Computed values

1. amorphous InGaZnO4 with a low mass density of 5.24 g cm⁻³, Ga atom (with a share of the trapped electrons; neighbours O at 1.88, 1.91 and 1.93 Å; nearest metal Zn at 2.51 Å; 1.46 Å from the defect) at an O vacancy (charge 0; the missing O was bonded to 1 In, 1 Ga and 1 Zn; nearest metals Ga at 1.5 Å, Zn at 1.7 Å, In at 2.3 Å, Zn at 3.0 Å and Zn at 3.2 Å): r²SCAN (remark: a learned potential made the glass; the structure isn't a minimum in HSE06) number of s electrons gained within the atom's sphere on introducing the defect 0.11
2. gas-phase reaction WO2(OiPr)2 → WO2(OH)(OiPr) + propene: transition-state theory on r2SCAN-D4//PBE0-D3(BJ) (remark: not checked against measurements) base-10 logarithm of the high-pressure limiting rate constant (in s⁻¹) at 200 °C -7.9, base-10 logarithm of the high-pressure limiting rate constant (in s⁻¹) at 300 °C -4.0, base-10 logarithm of the high-pressure limiting rate constant (in s⁻¹) at 400 °C -1.3
3. clean TiN(100) surface, reaction [C6H13S]* + MoO2Cl2 → Cl* + [C6H13S]MoO2Cl at a full inhibitor layer of hexanethiol (bound by HexSH → C6H13S* + ½ H2; 5.6 per nm²), less one molecule per cell,, surface cell area 1.78 nm², p = 10 Pa: transition-state theory on r2SCAN+rVV10 (remark: not checked against measurements; its electronic state is in doubt; with estimated vibrations) Arrhenius desorption energy E_des of the gaseous product, T = 400 °C 1.31 eV, log10(ν_des / s⁻¹) of the gaseous product at 400 °C 21.0, log10 k_des (k_des in s⁻¹) for the gaseous product at 400 °C 11.2
4. an isolated pair of neutral Ni and Zr atoms, lowest electronic state found: scalar-relativistic r2SCAN energy spacing of the two most stable electronic configurations identified at an interatomic distance of 1.1 Å 0.23 eV, energy spacing of the two most stable electronic configurations identified at an interatomic distance of 1.2 Å 0.07 eV, energy spacing of the two most stable electronic configurations identified at an interatomic distance of 1.3 Å 0.02 eV, energy spacing of the two most stable electronic configurations identified at an interatomic distance of 1.4 Å 0.02 eV, energy spacing of the two most stable electronic configurations identified at an interatomic distance of 1.5 Å 0.08 eV, energy spacing of the two most stable electronic configurations identified at an interatomic distance of 1.6 Å 0.19 eV
5. clean silicon (001) surface with a 2×1 reconstruction, reaction AsH2C(CH3)3(g) → AsHC(CH3)3* + H* (dissociative adsorption) at the two atoms of one dimer (bare Ge and bare Ge), in-plane supercell area 2.36 nm²: HSE06-D3(BJ)//r2SCAN+rVV10 (remark: not checked against measurements) E_ads before reaction (negative = bound) -1.66 eV, E(product) − E(separated reactants) -2.11 eV
6. Si(100)-(2×1), with one H on each dimer atom, Zr atom (in Cl3Zr; bonded to 3 Cl, and to Si of the surface) of the adsorbed product of the step Si-H* + ZrCl4 → Si-ZrCl3* + HCl, coverage 0.85 per nm²: HSE06 ΔSCF on r2SCAN+rVV10 geometries (remark: not checked against measurements; the product may have lower forms; less sure, as electrons probably drifted into a level that the hole pulls down; less sure for a transition metal in a compound) Zr 3d5/2 BE shift from Zr with 4 bonded Cl neighbors in ZrCl4 vapor -3.03 eV
7. h-BN (space group P63/mmc), Rh on B's site: r2SCAN+rVV10 (remark: this charge state isn't settled) Q_Bader(Rh), q = -2 0.50 e
8. Al2Lu (space group Fd-3m), randomly placed Lu vacancies, 5.9 per 100 lattice sites, or 18% of the Lu sites, atoms at rest, averaged over directions: PBEsol + Kubo-Greenwood (remark: not checked against measurements) residual (zero-temperature) resistivity 88.7 uOhm cm, residual resistivity per unit defect concentration 15 μΩ cm per % of sites
9. AlZrNi2 (space group Fm-3m), orientation-averaged, single crystal, diffuse surface scattering (p = 0): RPBE + a Boltzmann size-effect model (remark: not checked against measurements; its bulk resistivity comes from a calculation that missed its lab check; the lattice has imaginary phonons at 295 K in one or more functionals) square-wire resistivity at 295 K and 5 nm linewidth 80.3 uOhm cm, square-wire resistivity at 295 K and 10 nm linewidth 69.3 uOhm cm, square-wire resistivity at 295 K and 20 nm linewidth 64.1 uOhm cm, square-wire resistivity at 295 K and 50 nm linewidth 61.2 uOhm cm
10. bare Co(0001) surface, S atom (in C2H5S; bonded to C, and to 3 Co of the surface) of reacted EtSH (split into C2H5S (on Co) and H (on Co)), adsorbate coverage of 1.19 per nm²: RPBE ΔSCF on r2SCAN+rVV10 geometries (remark: its lab check passed, but had no case like this; other products may be lower) binding energy Eb of the sulfur 2p3/2 level with respect to the Fermi energy after calibration to one experimental line 162.25 eV
11. gaseous Ru(NH2), name: amidoruthenium: binary-encounter-Bethe (BEB) theory on Hartree-Fock orbitals with an ωB97M-V threshold (remark: not checked against measurements; Hartree-Fock's electronic state may differ from DFT's) total electron-impact ionization cross section at the peak 9.76 Å², position of the maximum in the electron ionisation cross-section 70 eV
12. bare Mo(110), reaction C2H3O* + H2 → C2H4O + H* at a full inhibitor layer of acetic acid (bound by AcOH → C2H3O* + O* + ½ H2; 3.9 per nm²), 1.54 nm² cell, gas at 10 Pa: transition-state theory on optB88-vdW//r2SCAN+rVV10 (remark: r2SCAN+rVV10 missed its lab check on layers' densities and losses) Arrhenius activation energy of the surface reaction starting from the adsorbed state at 250 °C 0.45 eV, base-10 logarithm of the unimolecular rate constant from the adsorbed state in s⁻¹ at 250 °C 5.0, log10 of the rate constant of the reverse reaction in s⁻¹ at 250 °C 7.8, Arrhenius desorption energy E_des of the gaseous product, T = 250 °C 1.17 eV, log10 k_des (k_des in s⁻¹) for the gaseous product at 250 °C 7.5, log10 of the reaction probability per impingement at T = 250 °C -7.8
13. amorphous In-Zn mixed oxide with a molar In-to-Zn ratio of 5:1, O atom (bonded to 3 In; 3.79 Å from the defect) at an O vacancy holding one H (charge -1; as H on metal; the missing O was bonded to 3 In; nearest metals In at 1.9 Å, In at 2.0 Å, In at 2.4 Å, In at 2.7 Å and Zn at 4.0 Å): r²SCAN (remark: not checked against measurements; a learned potential made the glass; the structure isn't a minimum in HSE06; it may ionize in a larger cell; metals trap two of the electrons, and in HSE06 such forms are almost never as stable as charge +1; without the cell's charged background, about 0.2 eV higher per unit of positive charge; with the core hole its sign may differ) initial-state ΔBE(O 1s) vs. the O mean in the defect-free film -0.56 eV, ΔEB(O 1s, initial state) with respect to the same site in the defect-free cell -0.19 eV
14. Ce-doped polar orthorhombic ZrO2 (Pca2₁) with Ce on 6.25% of cation sites, Zr30Ce2O64 SQS (one configuration), (111) film strained biaxially by -1%, collective polarization reversal with role reversal of polar and spacer layers: LDA (remark: not checked against measurements) switching barrier Eb 24.4 meV per formula unit, energy difference between the reversed and initial states at fixed dopant positions 0.0 meV per formula unit, Ps = ΔP/2 along the c axis 54.5 μC cm⁻²
15. gas-phase reaction ReO3(OiPr) → ReO3H + Me2CO: transition-state theory on CCSD(T)//PBE0-D3(BJ) (remark: not checked against measurements) base-10 logarithm of the high-pressure limiting rate constant (in s⁻¹) at 200 °C -10.7, base-10 logarithm of the high-pressure limiting rate constant (in s⁻¹) at 300 °C -6.6, base-10 logarithm of the high-pressure limiting rate constant (in s⁻¹) at 400 °C -3.7
16. gas-phase dissociation SiMe(NMe2)2⁻ → Si(NMe2)2 + CH3⁻: ωB97M-V//ωB97X-D3(BJ) (remark: not checked against measurements) ΔE_diss(0 K) 2.62 eV
17. cubic aluminum phosphide, S on the P site, chemical potentials referenced to the elemental phases: rev-vdW-DF2 with HSE06 band edges (remark: not checked against measurements) formation energy with the Fermi level at midgap -0.76 eV, most stable charge state with the Fermi level at midgap 1 e
18. Si28B6P4O75 glass (a borophosphosilicate with Si, B and P in the atomic proportions 14:3:2), reaction P-O + H2 → P-H + H-O of one molecule with one P-O bond, at one 1.57 Å bond picked as typical, with the attacked P bonded to 4 O, and the leaving O to 1 P and 1 Si at an angle of 128° to the bond, before the molecule comes: r2SCAN+rVV10 (remark: the glass is a bond-switching model) net Bader charge of the phosphorus atom under attack 3.76 e, AIM charge on the departing oxygen atom -1.60 e
19. gas-phase reaction CuCl(PEt3) → CuCl + PEt3: a collision-limit estimate on r2SCAN-D4//PBE0-D3(BJ) (remark: not checked against measurements) log10 of an upper bound on the high-pressure rate constant in s⁻¹ at 200 °C -10.6, log10 of an upper bound on the high-pressure rate constant in s⁻¹ at 300 °C -5.6, log10 of an upper bound on the high-pressure rate constant in s⁻¹ at 400 °C -2.0
20. polar orthorhombic (Pca21) HfO2 with Ba on 3.12% of the cation sites and compensating vacancies on 1.56% of the O sites, clamped to the polar phase's (001) plane at +3% biaxial strain, in its own lowest orientation, one quasi-random Hf31BaO63 cell: HSE06 on r2SCAN+rVV10 geometries (remark: not checked against measurements) calculated band gap (counting any defect levels) 5.62 eV
21. trimolybdenum silicide (space group Pm-3n), Ti on the Si site: r²SCAN ΔV_rel, 216-site supercell 5.5 Å^3, separation between the defect atom and its nearest Mo neighbour 2.77 Å, Bader net charge of the titanium atom forming the defect 1.22 e
22. anatase TiO2 (space group I41/amd), Cu on Ti's site, charge 0, spin 3/2, about C2v symmetry, nucleus: O with 1 Cu at 2.02 Å and 2 Ti at 2.10 Å, 2.02 Å from the atom with the most spin: HSE06 (remark: a lower, rearranged state exists) l = 1 component of the spin population in the atom's PAW sphere 0.814 electrons
23. antipolar orthorhombic (Pbca) Hf0.5Zr0.5O2 with Ti on 6.25% of the cation sites, clamped to the polar phase's (001) plane at +1% biaxial strain, in its own lowest orientation, one quasi-random Hf15Zr15Ti2O64 cell: r2SCAN+rVV10 Ti effective coordination number 6.3, d_mean(Ti), bond length 2.047 Å, Hf effective coordination number 6.8, d_mean(Hf), bond length 2.140 Å, Zr effective coordination number 6.8, d_mean(Zr), bond length 2.152 Å
24. baddeleyite-type hafnia, Hf-site vacancy, charge -3, spin 1/2, about C1 symmetry, nucleus: Hf with 7 O at 1.91 to 2.30 Å, 2.09 Å from the atom with the most spin: PBEsol on HSE06 geometries (remark: this charge is never the stable one; the isotropic part lacks core polarization) A_iso(¹⁷⁷Hf) -16.8 MHz, dipolar ¹⁷⁷Hf hyperfine coupling constant T (A∥ = a_iso + 2T) 1.51 MHz
25. a-SiO2 with a surface OH coverage of 4.1 per nm², reaction O-[C4H12NSi]* + MoO2Br2 → O-MoOBr2(O[C4H12NSi])* at a full inhibitor layer of bis(dimethylamino)dimethylsilane (bound by SiMe2(NMe2)2 + H* → SiC4H12N* + C2H7N; 2.1 per nm²), less one molecule per cell,, in-plane cell area 1.45 nm²: r2SCAN+rVV10 (remark: an unconfirmed saddle; one patch of a glass that a learned potential made; the reference layer relaxed to a lower form; the slab has a lower form) shorter of the two Si-O distances involved in the reaction at the transition state 1.87 Å, longer forming-or-breaking Si-O distance at the TS 1.94 Å, TS bond length of the reacting Mo–O pair 2.20 Å
26. SiMe3(NMe2) adsorbed on amorphous Si2N2O with 1.7 NH2, 3.4 OH and 3.4 NH per nm², adsorbed without dissociation, 0.85/nm²: HSE06-D3//r2SCAN+rVV10 (remark: not checked against measurements; one small patch, and a learned potential made the glass; the surface is metastable, as it has a lower form) E_slab+ads − E_slab − E_ads,free -0.86 eV
27. phosphosilicate glass with one P to eight Si (modelled as Si32P4O74), one Ar atom: r2SCAN+rVV10 (remark: not checked against measurements; the glass is a bond-switching model) solution energy E_sol at the lowest-energy site (gas-phase reference, negative = bound, median over 5 simulation cells) -0.25 eV, incorporation energy with zero-point correction at the most stable site (from the free gas, negative if exothermic, median over 5 cells) -0.24 eV
28. gas-phase reaction ZnMe(tBu) → ZnMe + tBu: a collision-limit estimate on CCSD(T)//PBE0-D3(BJ) (remark: not checked against measurements) log10 of an upper bound on the high-pressure rate constant in s⁻¹ at 200 °C -10.7, log10 of an upper bound on the high-pressure rate constant in s⁻¹ at 300 °C -5.5, log10 of an upper bound on the high-pressure rate constant in s⁻¹ at 400 °C -1.8
29. the reaction AlH2(EtCp)* → AlH(EtCp)* + H* on CoAl(110): non-spin-polarized r2SCAN+rVV10//rev-vdW-DF2 (remark: the same calculation in rev-vdW-DF2 missed its lab check; these minima needn't be the lowest) forward energy barrier measured from the nearest reactant-side minimum along the reaction path 0.056 eV, activation energy for the back reaction from the local minimum just after the saddle point 0.059 eV
30. shorted MIM capacitor with Mo(110) electrodes and a tetragonal (P42/nmc) HfO2(100) dielectric, 8 cation planes thick, clamped to the polar phase's lattice, pseudocubic indices, fourfold axis in the plane along the polar phase's long axis, bcc Mo strained to fit the film, abrupt single-domain model, at the narrower of its two interfaces: r2SCAN+rVV10 (remark: not checked against measurements; the film reconstructed here) 2D density of O(film)···Mo(electrode) close contacts 17.8 per nm², shortest contact distance between film O and electrode Mo atoms 2.11 Å, average O–Mo contact length (O in the film, Mo in the electrode) 2.20 Å, 2D density of Hf(film)···Mo(electrode) close contacts 29.3 per nm², shortest contact distance between film Hf and electrode Mo atoms 2.71 Å, average Hf–Mo contact length (Hf in the film, Mo in the electrode) 3.36 Å
31. w-CuBr with a 180° domain wall on (31-40), kinked IDB*, kink spacing 3½ cells, migrating by kink motion, +3% biaxial strain perpendicular to the polar axis: r2SCAN+rVV10 mean Cu bond length in the bulk-like region of a domain 2.458 Å, mean bond distance around Cu atoms at the domain wall 2.470 Å, mean Cu bond length at the transition state for domain-wall motion 2.466 Å
32. orthorhombic Sb2Se3 (space group Pnma), C on Sb's site, on the 4c site with 5 Se neighbours at a mean 2.84 Å: DD-RSH-CAM (remark: this method missed its lab check) highest thermodynamically stable charge state 1 e, lowest stable charge state -1 e